When the (0001) surface of AcGaN in R-3m is calculated with r²SCAN+rVV10, the workfunction is 1.86 eV.